Simulation summary

strontium digermanide (No. 166), Sn-on-Ge substitution (Sn_Ge) (site 1 of 2), 1 in 16
functional: HSE
remark: doubtful: it includes the strain energy of another functional's geometry
substitution energy: 0.0 eV